DFT results

Within DFT-r2SCAN, SrTi2SnO6 (space group P4/mmm) is found to have a theoretical E$_{gap}$ of 1.8 eV.

Within DFT-PBE, wurtzite zinc monosulfide (space group P6$_3$mc) (starting from the wurtzite structure) is found to have a theoretical E$_{gap}$ of 2.3 eV. When ZnS (P63mc) is measured, the band gap is 3.91 eV (2H, 2 K, gap at Gamma).

A sheet of WMoSe4 was studied in SCAN, where its theoretical E$_{gap}$ equals 1.7 eV.

ordered Ga$_{0.75}$Al$_{0.25}$As (space group P3m1) (under uniaxial strain of -0.75% in the [0001] direction) was studied in DFT-PBEsol, where its theoretical E$_{gap}$ equals 0.6 eV. When Ga0.75Al0.25As (alloy, F-43m) is measured, the band gap is 1.81 eV (film, 300 K, direct, reflectivity).

Ag$_4$GeCS$_6$ (space group Cm) was studied in HSE06@PBE, where its theoretical E$_{gap}$ equals 1.5 eV.

strontium lanthanum gallate (SrLaGaO$_4$) (space group I4mm) (biaxial ε$_∥$ = +0.75%, (110) plane) was studied in vdW-DF-cx, where its theoretical E$_{gap}$ equals 3.4 eV.

CuFCl (space group F$\bar{4}$3m) was studied in DFT-HSE06, where its theoretical E$_{gap}$ equals 0.0 eV.

ordered Zr$_{0.5}$Ti$_{0.5}$Si (space group Pmmm) was studied in SCAN, where its theoretical E$_{gap}$ equals 0.0 eV.